{"compound": "Sn₄Ge₅Si₅", "space_group": "R3m", "system": "-2% equibiaxial strain in (0001)", "method": "PET-OMat-S (machine-learned potential)", "energy relative to the unstrained cell [meV/atom]": 8.459, "mean in-plane stress, positive in tension [GPa]": -2.707}
{"compound": "CoTa₇", "space_group": "Pm-3", "system": "+1.5% equibiaxial strain in (001)", "method": "PET-OMAD-S (machine-learned potential)", "energy relative to the unstrained cell [meV/atom]": 8.710, "mean in-plane stress, positive in tension [GPa]": 5.354}
{"compound": "Sn₂Os₃Nb₂", "space_group": "R3m", "system": "-2% [0001] uniaxial strain", "method": "PET-OMat-S+D3(BJ) (machine-learned potential)", "energy relative to the unstrained cell [meV/atom]": 5.416, "uniaxial stress, positive in tension [GPa]": -5.040}
{"compound": "scheelite-type hafnium germanate", "system": "+1.2% equibiaxial strain in (110)", "method": "PET-OMAD-S (machine-learned potential)", "energy relative to the unstrained cell [meV/atom]": 3.215, "mean in-plane stress, positive in tension [GPa]": 4.123}